According to RPBE, diffusion of the pair of substitutional S and a vacancy on Rh sites along the Σ5 (310)[001] symmetric tilt grain boundary in CsCl-type RhAl (remark: not checked against measurements) has a defect formation energy at the boundary minus that of the same defect in bulk RhAl of -2.14 eV.